Computed values

According to CCSD(T)//ωB97X-D3(BJ), the reaction MoHCl₃(g) + e⁻ → MoHCl₂⁻(g) + Cl(g) (remark: not checked against measurements) has a thermochemical reaction threshold ΔE(0 K) of 1.39 eV.